We ran DFT (PBEsol) on orthorhombic BaSi2 [Pnma] and found that its mean electron mass is 0.33 m_e.
When NaB₆C [Amm2] (+2% biaxial strain in the (001) plane) is calculated with DFT (PBEsol), the mean electron mass is 0.35 m_e.
We ran PBEsol+D3(BJ) on CsRbTeSe [P3m1] and found that its mean electron mass is 0.35 m_e.
When the titanium tin zirconium sulfide Ti₂SnZrS₈ [P3m1] is calculated with DFT (LDA) (remark: doubtful: the gap is so narrow that the bands may be inverted), the mean electron mass is 0.73 m_e.